Compound; Symmetry; Case; Method; Remark; Result
amorphous In-Zn oxide (In:Zn = 1:3); -; "In atom (with a share of the trapped electrons; neighbours O at 2.12, 2.17, 2.27 and 2.31 Å; nearest metal Zn at 2.85 Å; 1.68 Å from the defect) at an O vacancy (charge 0; the missing O was bonded to 1 In and 3 Zn; nearest metals In at 1.7 Å, Zn at 1.8 Å, Zn at 2.1 Å, Zn at 2.5 Å and In at 3.3 Å)"; r2SCAN ΔSCF; "not checked against measurements; a learned potential made the glass; it may ionize in a larger cell"; indium 3d core-level binding energy minus its mean value in the film without defects -0.82 eV
baddeleyite-type HfO2; -; technetium-on-hafnium substitution, charge -1, spin 1, about C1 symmetry, nucleus: O with 1 Tc at 2.00 Å and 2 Hf at 2.04 to 2.07 Å, 2.0 Å from the atom with the most spin; HSE06; -; "¹⁷O A-tensor eigenvalue of smallest magnitude -0.68 MHz; ¹⁷O HFC principal value A_ii (second largest in magnitude) 4.98 MHz; ¹⁷O HFC principal value A_ii (greatest in magnitude) -7.91 MHz; A_iso^core(¹⁷O) 2.65 MHz"
Al2O3 on GaN(0001); -; "interstitial H (charge -1; 5.2 Å into the amorphous Al2O3 from the interface at the Ga face (0001) of GaN; nearest its centre are H at 0.0 Å, Al at 1.6 Å and Al at 2.3 Å) in a stack"; PBEsol on HSE06 geometries; "atoms' shifts narrowly missed their lab check; one small model of the interface; the glass has partly ordered; atoms move off their sites"; "defect-induced Al 2p BE shift in the initial-state approximation (one atom, 1.6 Å from the defect center) -0.78 eV; defect-induced Al 2p BE shift in the initial-state approximation (one atom, 2.3 Å from the defect center) -0.73 eV; defect-induced O 1s BE shift in the initial-state approximation (one atom, 2.4 Å from the defect center) -1.20 eV; defect-induced ΔE_B(O 1s) (initial state, averaged over 2 atoms 2.6 Å from the defect center) -0.36 eV; defect-induced ΔE_B(O 1s) (initial state, averaged over 2 atoms 2.7 Å from the defect center) -0.33 eV; defect-induced O 1s BE shift in the initial-state approximation (one atom, 2.8 Å from the defect center) -0.37 eV"
clean Al(111); -; "band of the Al-O stretch of O bonded to Al and Mo (mixed with the Mo-O stretch of O bonded to Al and Mo; the lower in wavenumber of 2 such; one mode per cell) at the reacting site after the step MoO2Cl2 → MoO2Cl* + Cl*, supercell cross-section 1.1 nm²"; r2SCAN+rVV10; "not checked against measurements; this method's intensities are noisy here, and weak ones by twofold or more; the product may have lower forms"; IR intensity per cell with the field normal to the surface 0.8 km/mol
clean Ir(111); -; band of the symmetric C-H stretch of CH3 bonded to Al and Ir (one mode per cell) at the reacting site before the step Cl* + AlMe2* → AlMe2Cl (earlier: AlMe2Cl monomer dissociates at its bond to Cl), supercell cross-section 1.0 nm²; PBEsol; not checked against measurements; IR intensity per cell with the field normal to the surface 4.2 km/mol
polar-face SiO2/4H-SiC structure with one C atom near the interface replaced by O; -; interface 2: SiO2 on the (000-1) C-polar face of 4H-SiC, site 3.6 Å into the 4H-SiC, 4 Si neighbours; HSE06; "one site in one model; a metastable level; this method missed its lab check; includes rebonding"; "vertical +1 → 0 trap level referenced to the VBM of 4H-SiC 2.84 eV; relaxation energy after the vertical transition from charge +1 to 0 1.48 eV; vertical 0 → +1 trap level referenced to the VBM of 4H-SiC 0.72 eV; relaxation energy after the vertical transition from charge 0 to +1 0.63 eV; mass-weighted distortion ΔQ (+1/0) 6.9 amu^½ Å"
polar orthorhombic (Pca21) ZrO2 with Si on 3.12% of the cation sites and Sn on 3.12% of the cation sites; -; zero stress, one Zr30SiSnO64 special quasirandom structure (SQS); HSE06 on r2SCAN+rVV10 geometries; not checked against measurements; calculated VBM–CBM gap (counting any defect levels) 5.38 eV
InGaZnO4; P2/m, no. 10; complex of an aluminum-on-zinc substitution and a gallium vacancy defect, ordered-cation model, N↑ − N↓ equivalent to 1 μB at q = -1 and 0 μB at q = -2; HSE06; "one charge is never the lowest (negative U); the same atoms are lower as another defect; such energies were too low in their lab check"; "vertical PL energy, conduction band electron captured by the defect at q = -1 0.34 eV; vertical defect-to-conduction-band transition energy, initial charge -2 2.48 eV; vertical transition energy for radiative hole capture, initial charge state -2 0.54 eV; vertical photoionization energy for hole emission from charge state -1 2.68 eV"
one W atom adsorbed on the Ta(110) slab with an applied equibiaxial tensile strain of 3%; -; -; PBEsol; not checked against measurements; activation energy for adatom hopping along the easiest direction 0.936 eV
TaN (WC prototype), (11-21) twin boundary, Al interstitial; -; most stable interstitial site that displaces no host atom, one solute atom per 0.66 nm²; r2SCAN; not checked against measurements; segregation energy referenced to an interstitial site in bulk TaN (negative values favor segregation) -5.44 eV
SiH3CH3 on Mo3Si(110) with Si termination and an C precoverage of 11.1 per nm²; -; cell cross-section 1.35 nm^2; r2SCAN+rVV10//rev-vdW-DF2; "the same calculation in rev-vdW-DF2 missed its lab check on clean surfaces; the surface itself rearranges; the layer rearranges into a lower form than its reference; an adsorbed state may be short-lived; it may split as it lands; the layer has a lower arrangement that the search missed; may include a further rebuilding of the surface"; adsorption energy E_ads (negative = bound) -0.45 eV
polar Pca2₁ phase of ZrO2 with 6.25 cat.% V and N on 3.12% of anion sites; -; fully relaxed (zero stress), one Zr30V2O62N2 SQS realization, single ferroelectric domain, Voigt axes 1 ∥ long lattice vector and 3 ∥ P counted from fluorite; r2SCAN+rVV10; -; clamped-ion elastic modulus C33 425 GPa
zinc-blende GaAs; F-43m; Tc on Ga's site, charge 0, atom: Ga with 4 As at 2.45 to 2.47 Å, 4.0 Å from the defect; PBEsol ΔSCF on r2SCAN geometries; "such values missed their lab check, which had only other elements; one k-point can split like atoms by about 0.3 eV"; Ga 2p binding energy shift with respect to the pristine bulk -0.12 eV
SiO2 on polar-face GaN; -; "O atom (bonded to 2 Si at 1.72 to 1.80 Å and 1 Ga at 1.96 Å; 0.8 Å from the defect's centre; 1.4 Å into the amorphous SiO2 from the interface at the N face (000-1) of GaN) at an O vacancy (charge +2; 1.7 Å into the amorphous SiO2 from the interface at the N face (000-1) of GaN) in a stack"; HSE06; "one small model of the interface; atoms move off their sites"; q_IAO(O) in the ground state -0.80 e
ScBr2 on the Sc/Si-terminated ScSi(010) surface (c < a < b setting); -; -; optB88-vdW//rev-vdW-DF2; the same calculation in rev-vdW-DF2 missed its lab check; formation energy relative to Sc(s), HBr(g) and H2(g) -5.43 eV
HfZrO4; Pc, no. 7; complex of an aluminum-on-hafnium substitution and a tungsten-on-hafnium substitution, polar orthorhombic phase, Hf and Zr in alternate (001) planes, charge 0, spin 1/2, about C1 symmetry, nucleus: Zr with 7 O at 2.06 to 2.27 Å, 3.39 Å from the atom with the most spin; PBEsol on HSE06 geometries; "hardly checked against measurements for such a metal; the isotropic part lacks core polarization"; ⁹¹Zr dipolar hyperfine term T (A∥ = a_iso + 2T) -0.82 MHz